formula  space group  system  functional  remark  result  lab value
Ag2WSe4  #121  -  RPA@r2SCAN  -  formation energy per atom -0.19 eV atom⁻¹  -
Na2GaF5  #123  -  r2SCAN+SOC  doubtful  hole effective mass mh* harmonically averaged over directions 3.085 m0  -
HfSSe  #156  -4.5% biaxial strain in the (0001) plane, other dimensions held  HSE12s  -  calculated direct band gap 1.875 eV  -
MgV2O6  Amm2  -  HSE06  -  formation energy per atom -2.50 eV atom⁻¹  MgV2O6 (C2/m): formation enthalpy -2202 kJ/mol (298 K)
TiNbCr4  #216  -  SevenNet-0 (machine-learned potential)  -  lowest q = 0 optical phonon frequency ν_opt (minus sign if imaginary) 131.6 cm-1  -
InAlO3  #160  -2.4% biaxial strain in the (11-20) plane  PBEsol on HSE06 bands+SOC  -  mean mobility of electrons over crystal directions at room temperature 306.1 cm²/Vs; 300 K electron mobility averaged within the strain plane 293.8 cm²/Vs; mobility of electrons along the normal to the strained plane at room temperature 330.8 cm²/Vs  -
NaGaTe2  #140  -  SCAN  doubtful: it includes the strain energy of another functional's geometry  formation energy per atom -0.66 eV atom⁻¹  -
ordered In0.5Ga0.5P0.5Sb0.5  #156  -  PET-OMat-S (machine-learned potential)  -  direction-averaged lattice contribution to the thermal conductivity at room temperature 3.212 W/mK; lattice thermal conductivity perpendicular to the c axis at room temperature 3.514 W/mK; c-axis lattice thermal conductivity at room temperature 2.607 W/mK; mean κ_lat of the monoisotopic crystal at room temperature 3.227 W/mK  -